First-principles data

Compound & System & Method & Remark & Result \\
\hline
gaseous GeF4(OH2)⁻ & doublet, in loosely held pieces, anion of: aquatetrafluorogermanium & ωB97X-D3(BJ) & - & Hirshfeld charge on the Ge atom 0.37 e; least positive Hirshfeld charge on one F atom -0.34 e; most positive Hirshfeld charge on one F atom -0.28 e; Hirshfeld spin population on the Ge atom 0.62; lowest Hirshfeld spin population on one F atom 0.04; highest Hirshfeld spin population on one F atom 0.15 \\
gaseous GeCl2⁻ & doublet, anion of: germanium dichloride & ωB97X-D3(BJ) & - & Hirshfeld charge on the Ge atom -0.21 e; Hirshfeld charge on each Cl atom -0.39 e; Hirshfeld spin population on the Ge atom 0.86; Hirshfeld spin population on each Cl atom 0.07 \\
gaseous GeClBr & name: bromochlorogermylene & ωB97X-D3(BJ) & - & Hirshfeld charge on the Ge atom 0.35 e; Hirshfeld charge on the Cl atom -0.18 e; Hirshfeld charge on the Br atom -0.17 e \\
gaseous GeCl2(NMe2)2⁺ & doublet, cation of: dichlorobis(dimethylamino)germane & ωB97X-D3(BJ) & - & Hirshfeld charge on the Ge atom 0.53 e; Hirshfeld charge on each Cl atom -0.05 e; least positive Hirshfeld charge on one dimethylamido ligand 0.06 e; most positive Hirshfeld charge on one dimethylamido ligand 0.51 e; Hirshfeld spin population on the Ge atom 0.03; Hirshfeld spin population on each Cl atom 0.01 \\
gaseous GeH3(OtBu)⁻ & doublet, anion of: (tert-butoxy)germane & ωB97X-D3(BJ) & the ion is at best metastable & Hirshfeld charge on the Ge atom -0.03 e; least positive Hirshfeld charge on one lone H on the central Ge -0.19 e; most positive Hirshfeld charge on one lone H on the central Ge -0.13 e; Hirshfeld charge on the tert-butoxo ligand -0.52 e; Hirshfeld spin population on the Ge atom 0.55; lowest Hirshfeld spin population on one lone H on the central Ge 0.01 \\
gaseous GeCl3(OtBu)⁺ & doublet, cation of: (tert-butoxy)trichlorogermane & ωB97X-D3(BJ) & the ion is at best metastable & Hirshfeld charge on the Ge atom 0.52 e; Hirshfeld charge on each Cl atom -0.02 e; Hirshfeld charge on the tert-butoxo ligand 0.56 e; Hirshfeld spin population on the Ge atom 0.01; lowest Hirshfeld spin population on one Cl atom 0.00; highest Hirshfeld spin population on one Cl atom 0.01 \\
gaseous GeH3(OtBu)⁺ & doublet, cation of: (tert-butoxy)germane & ωB97X-D3(BJ) & - & Hirshfeld charge on the Ge atom 0.50 e; Hirshfeld charge on each lone H on the central Ge -0.01 e; Hirshfeld charge on the tert-butoxo ligand 0.53 e; Hirshfeld spin population on the Ge atom 0.02; Hirshfeld spin population on each lone H on the central Ge 0.01; Hirshfeld spin population on the tert-butoxo ligand 0.96 \\
gaseous GeMeBr⁻ & doublet, anion of: bromo(methyl)germanium & ωB97X-D3(BJ) & - & Hirshfeld charge on the Ge atom -0.28 e; Hirshfeld charge on the methyl ligand -0.29 e; Hirshfeld charge on the Br atom -0.43 e; Hirshfeld spin population on the Ge atom 0.85; Hirshfeld spin population on the methyl ligand 0.09; Hirshfeld spin population on the Br atom 0.07 \\
gaseous GeCl2(OtBu) & name: (tert-butoxo)dichlorogermanium & ωB97X-D3(BJ) & - & Hirshfeld charge on the Ge atom 0.41 e; least positive Hirshfeld charge on one Cl atom -0.15 e; most positive Hirshfeld charge on one Cl atom -0.14 e; Hirshfeld charge on the tert-butoxo ligand -0.11 e; Hirshfeld spin population on the Ge atom 0.57; lowest Hirshfeld spin population on one Cl atom 0.13 \\
gaseous GeF4(PH3) & name: tetrafluoro(phosphine)germanium & ωB97X-D3(BJ) & - & Hirshfeld charge on the Ge atom 0.61 e; Hirshfeld charge on each F atom -0.22 e; Hirshfeld charge on the phosphine ligand 0.29 e \\
gaseous GeEt2Cl2 & name: dichlorodiethylgermane & ωB97X-D3(BJ) & - & Hirshfeld charge on the Ge atom 0.42 e; Hirshfeld charge on each ethyl ligand -0.03 e; Hirshfeld charge on each Cl atom -0.18 e \\
gaseous GeH2F⁺ & singlet, cation of: fluorogermyl radical & ωB97X-D3(BJ) & - & Hirshfeld charge on the Ge atom 0.97 e; Hirshfeld charge on each H atom 0.07 e; Hirshfeld charge on the F atom -0.12 e \\